HSE06 ΔSCF run on model 2 of an amorphous SiO2 film on amorphous InGaZnO4, added N atom (bonded to 1 Ga at 1.91 Å, 2 Zn at 1.93 to 2.02 Å and 1 In at 2.09 Å; 2.2 Å into the amorphous InGaZnO4 from the interface) at an O vacancy with 2 N in place of 2 O beside it (charge 0; 1.3 Å into the amorphous InGaZnO4 from the interface) in a stack (remark: atoms' shifts narrowly missed their lab check; one small model of the interface; includes a wider rearrangement of the stack; atoms move off their sites) finished: core-level N 1s binding energy (from the valence band maximum of amorphous InGaZnO4, calibrated to one measured line) = 394.50 eV
r2SCAN+rVV10 run on α-cristobalite SiO2(101) with 4.9 single silanols per nm², reaction O-H* + Co(EtCp)2 → O-Co(EtCp)* + EtCpH (first ligand exchange), 1.63 nm² cell finished: zero-point correction to the activation barrier (from the adsorbed state) = -0.13 eV, zero-point correction to the transition-state energy (relative to the separated reactants) = -0.11 eV, zero-point correction to the adsorption energy before reaction = 0.02 eV
BEEF-vdW on rev-vdW-DF2 geometries run on pristine RuAl(110), ordered monolayer of the phosphonic acid C10H6F17O3P (R-PO(OH)2 → RPO3H* + ½ H2, R = 1H,1H,2H,2H-perfluorodecyl), packing density 2.28 molecules/nm², 2 per supercell (remark: this kind of calculation missed its lab check; r2SCAN+rVV10's magnetism here may be an artefact; such changes were mostly too negative) finished: change in work function on coating = -1.28 eV
HSE06 on r2SCAN+rVV10 geometries run on anatase TiO2 (110) (bulk I41/amd, free-standing slab, 12 cation layers), 1 HF(ads) per side per cell, cell area 25 Å² (remark: not checked against measurements; these methods wrongly put other TiO2 phases below rutile) finished: energy relative to the bulk rutile (P42/mnm) phase and free HF at 0 K = -78.7 meV per cation, energy of the crystal that it was cut from relative to the bulk rutile (P42/mnm) phase = -91.7 meV per cation
r²SCAN run on CW (space group P-6m2), WC-type phase, hydrostatically compressed to 4 GPa, then stretched along [2-1-10], other stresses kept at their preload values, stress and strain measured from the preloaded state finished: transverse strain (along [0001], at 1% tensile strain) = -0.1 %, transverse strain (along [0001], at 2.5% tensile strain) = -0.3 %, transverse strain (along [0001], at 5% tensile strain) = -0.6 %, transverse strain (along [0001], at 7.5% tensile strain) = -0.9 %, transverse strain (along [0001], at 10% tensile strain) = -1.2 %, transverse strain (along [0001], at 12.5% tensile strain) = -1.5 %
DD-PBE0 run on F at an interstitial site in amorphous In-Ga-Zn oxide (In:Ga:Zn = 2:2:1 at. ratio), site where it relaxes to a fluoride ion in charge state -1, F coordinated to two In atoms at 2.18 and 2.32 Å, EF at the CBM, relative to ½F2 (remark: a learned potential made the glass; not checked against measurements; one site in one model) finished: formation energy (charge -1) = -3.75 eV
r2SCAN on r2SCAN+rVV10 geometries run on hydroxylated (001) face of monoclinic-phase ZrO2 bearing 7.5 bridging OH groups per square nanometer, C atom (in CH3AlCl; bonded to 3 H and Al) of the adsorbed product of the step O-H* + AlMe2Cl → O-AlMeCl* + CH4, coverage 0.93 × 10¹⁴ cm⁻² (remark: the product may have lower forms) finished: Bader charge of C (ground state) = -0.72 e, Bader charge of C (with the core hole, counting its charge) = -1.35 e, adsorbate's gain of Bader electrons with the core hole (which overstates the charge transfer) = 0.13
PBEsol ΔSCF on r2SCAN+rVV10 geometries run on hydroxylated hexagonal La2O3(0001) (10.0 OH/nm²), surface O atom (bonded to 2 La, and to Hf of the adsorbate; 0.2 Å below the adsorbate-free surface's top heavy atom) beside the adsorbed product of the step O-Hf(NMe2)3* + H2O → O-Hf(NMe2)2(OH)* + HNMe2 (earlier: Hf(NMe2)4 binds at O-H and loses NMe2 as HNMe2), coverage 0.83 × 10¹⁴ cm⁻² (remark: its lab check passed, but had no case like this; one of several forms of this termination; the surface is metastable, as it has a lower form; the substrate's O line converged slowly; the product may have lower forms; a little less sure, as it converged slowly) finished: core-level O 1s binding-energy shift (relative to the substrate's own line) = 0.26 eV
HSE06+rVV10 on r2SCAN+rVV10 geometries run on single Ga atom on free-standing monolayer 1H-MoSe2 with one Se of the top layer substituted by O, adsorbed from above, 81-atom sheet supercell (remark: the spin state depends on the k-mesh) finished: highest filled level relative to the vacuum (on the atom's side) = -4.24 eV, lowest empty level relative to the vacuum (on the atom's side) = -3.82 eV
r²SCAN run on amorphous indium gallium zinc oxide with an atomic ratio of In:Ga:Zn = 4:1:1, In atom (bonded to 5 O; 3.24 Å from the defect) at an O vacancy (charge +2; the missing O was bonded to 2 In and 1 Ga; nearest metals In at 2.5 Å, Ga at 2.6 Å, In at 2.6 Å, In at 3.2 Å and In at 3.5 Å) (remark: such values missed their lab check, which had only other elements; a learned potential made the glass) finished: quadrupole coupling C_Q of ¹¹⁵In = -191 MHz, field-gradient asymmetry η = 0.54
LAK on r2SCAN geometries run on amorphous indium gallium zinc oxide with an atomic ratio of In:Ga:Zn = 3:1:2, O atom (bonded to 4 In; 3.81 Å from the defect) at an O vacancy (charge +2; the missing O was bonded to 1 In, 2 Ga and 1 Zn; nearest metals Zn at 2.2 Å, Ga at 2.3 Å, Ga at 2.4 Å, In at 2.5 Å and Zn at 3.4 Å) (remark: such values missed their lab check; a learned potential made the glass) finished: quadrupole coupling C_Q of ¹⁷O = -2.06 MHz
r²SCAN run on interstitial La in a-SiCN:H with 21 at.% H, charge state +3, ground-state site in each structural model, averaged over models (remark: this method missed its lab check; the glass is a bond-switching model; the guest binds to a flaw of the glass in some cells) finished: distance from La to its nearest atom = 2.33 Å